Compound, Symmetry, Case, Theory, Remark, Result
fluorinated α-Al2O3 (0001) surface with an F coverage of 10.2 nm⁻², -, "reaction Al* + 3 F* + 3 Hdmae(g) → Al vacancy + Al(dmae)3(g) + 3 HF(g) (dmae = 2-dimethylaminoethoxide) at a top Al atom (originally bonded to 3 F and 3 O), rebuilt surface, 1.37 nm² simulation cell", RPBE//r2SCAN+rVV10, "r2SCAN+rVV10 missed its lab check on which materials etch; the surface has many rebuilt forms, and lower ones may exist", net reaction energy per atom removed 3.73 eV
reaction AlH3(N(CH3)3)* → AlH3* + N(CH3)3* on Al/Co-terminated CoAl(110) precovered with 17.6 Co per nm², -, 0.91 nm² surface supercell, harmonic transition-state theory on rev-vdW-DF2, "this method missed its lab check on clean surfaces' barriers; the barrier may be far too high, as the path may not begin at the reactant's lowest pose; the path may rise further; only an estimate, as no saddle converged; may be too fast, as any rise to the separated fragments isn't counted; further bonds break past the saddle", log10 of the reaction probability per gas-surface collision at 300 °C -7.2
OH-terminated β-Ga2O3(010) with 5.8 terminal OH/nm² plus 5.8 bridging OH/nm², -, "reaction O-H* + Zr(NMe2)4 → O-Zr(NMe2)3* + HNMe2 (first ligand exchange), surface cell area 1.37 nm²", RPBE//r2SCAN+rVV10, "r2SCAN+rVV10 missed its lab check on barriers; a barrierless path may exist; a surface atom is also pulled from its site; other bonds change too; the path ends above the lowest product, and the step's own rise may be far lower", overall energy barrier including desorption (largest rise from any state to a later one) 1.02 eV
the product complex of the gas-phase abstraction Ga(CH3)3 + O → Ga(CH2)(CH3)2 + OH, -, triplet, ωB97X-D3(BJ), -, C–H distance (bond broken in the reaction) 3.17 Å; carbon-hydrogen bond order from Mayer analysis for the bond that the reaction breaks 0.00; O-H internuclear distance for the bond formed in going from reactants to products 0.96 Å; Mayer bond order of the new O–H bond made by the reaction 0.95
2H-aluminum nitride, -, "point defect C_Al, total magnetic moment 1 μB for q = 0 and 0 μB for q = -1", HISS, such values missed their lab check, emission bandwidth at 0 K for hole capture by a center of charge -1 0.88 eV
the gas-phase dissociative ionization e⁻ + GeCl3(hfac) → GeCl3⁺ + hfac + 2 e⁻, -, hfac: hexafluoroacetylacetonato, ωB97M-V//ωB97X-D3(BJ), not checked against measurements, 0 K thermochemical threshold energy 11.45 eV
baddeleyite (zirconium oxide), -, "point defect Pt_Zr, spin-polarized, total moment 1 μB at charge state -1 and 0 μB at charge state -2, not the lowest-energy structure but a metastable one at charge state -2", DD-r2SCAN, one charge is never the lowest (negative U), (-1/-2) thermodynamic transition level above the valence band edge 4.23 eV; (-1/-2) thermodynamic transition level below the conduction band edge 1.78 eV
4H-silicon carbide, -, "vanadium replacing Si complexed with Cl replacing C, 4H polytype, charge +2, spin 1, on the quasi-cubic site of C and the quasi-cubic site of Si, about C3v symmetry, nucleus: V with 4 C at 1.98 to 2.41 Å and 1 Cl at 2.35 Å, part of the defect and with the most spin", PBEsol on HSE06 geometries, -, spin density integrated over the atom's Voronoi cell 1.563 electrons
"hydroxylated α-cristobalite SiO2(101) (single silanols, 4.9 OH/nm²)", -, "band of the N-C stretch of CH2 bonded to C and N (mixed with the N-C stretch of CH3 bonded to N; one mode per cell) at the reacting site before the step O-Hf(NEtMe)(OH)2* + H2O → O-Hf(OH)3* + HNEtMe (earlier: Hf(NEtMe)4 binds at O-H and loses NEtMe as HNEtMe, then H2O replaces the grafted group's NEtMe with OH, releasing HNEtMe (twice)), 1.6 nm² supercell", DFT (PBEsol), such values missed their lab check in r2SCAN+rVV10, harmonic frequency ω 1161 cm⁻¹
monoclinic hafnium dioxide, P21/c, "Sc_Hf–Lu_Hf complex, lowest-energy configuration for each charge state", HSE06 hybrid DFT, the pair may not be bound; not checked against measurements, "lowest eigenvalue of the elastic dipole tensor in charge state -2, with the Fermi level at the VBM (positive for lattice expansion) 3.8 eV; second-largest principal value of the elastic dipole tensor P_ij at q = -2 with the Fermi level at the valence band edge (positive sign for expansion) 6.3 eV; most positive principal value of the elastic dipole tensor for charge state -2, Fermi level pinned at the VBM (positive for an expansive defect) 14.5 eV"
ordered Mg0.25Zn0.75Se, P-43m, "point defect Pd_Zn, ordered phase of the alloy", r2SCAN with HSE06 band edges, -, most positive stable charge state 1 e; lowest charge state that is stable -1 e
H/Si(100)-(2×1) with one H at each end of every dimer, -, "reaction Si-H* + GaMe3 → Si-Me* + GaHMe2 (ligand's swap with surface hydrogen), 1.18 nm² surface cell", r2SCAN+rVV10, not checked against measurements, "reactant adsorption energy (negative if bound) -0.46 eV; overall reaction energy ΔE (isolated reactants → isolated products) -0.08 eV; final-state energy with the by-product desorbed, referenced to the isolated reactants (best site found) -0.14 eV; relative energy of the adsorbed product state before desorption (separated reactants = 0) -0.52 eV; desorption energy of the gaseous byproduct 0.44 eV"
amorphous gallium zinc oxide with an atomic Ga:Zn ratio of 2:1, -, "O atom (neighbours Ga at 1.83 Å (which has 5 O), Zn at 1.84 Å (4 O), Zn at 1.97 Å (4 O)), quenched configuration 8, free of defects, after an energy-lowering rearrangement, broadening width 1 eV, measured ZnO peak used as the energy calibration standard", r2SCAN with a full core hole, not checked against measurements; a learned potential made the glass, "O K-edge XANES peak height (absolute cross section, peak 1 of 3) 0.93 Mb; maximum cross-section σ_max of O K-edge absorption peak 2 of 3 1.01 Mb; O K-edge XAS peak height (absolute cross section, 3rd of 3 peaks) 0.49 Mb"
β-Si3N4(0001) with 6.0 NH2 and 6.0 NH per nm², -, "band of the Si-N stretch of NH2 bonded to Si (mixed with the motion of the slab's own bonds; 5 modes per cell) at the reacting site before the step N-H* + Hf(NEtMe)4 → N-Hf(NEtMe)3* + HNEtMe, 1.5 nm² cell", DFT (PBEsol), such values missed their lab check in r2SCAN+rVV10, intensity-weighted centroid of the harmonic frequencies 824 cm⁻¹
W, Im-3m, "randomly placed Ge atoms on W sites, 12.0 per 100 lattice sites", r2SCAN on PBEsol geometries, -, estimated relative weight of W states in the Fermi-level PDOS 96 %; estimated relative weight of Ge states in the Fermi-level PDOS 4 %
"bare tetragonal SrTiO3(001), TiO2-ended", -, "ordered monolayer of the thiol C12H26S (R-SH → RS* + H*, R = dodecyl, H* on a surface anion), grafting density 4.95 molecules/nm², 3 per simulation cell", rev-vdW-DF2, "protons moved, so the layer isn't quite the equation's product", number of gauche defects in the tails 0 per cell; number of adsorbate–surface bonds averaged over the molecules 1 per molecule; average S–Ti bond length (molecule–surface) 2.45 Å